Computed values

Compound & Symmetry & Case & Functional & Computed E_gap [eV] \\
\hline
orthorhombic Al₂CuMgPd₂Y₃ & Amm2, orthorhombic & (110) facet, 5.7 Å thick layer & PBEsol & 0.0 \\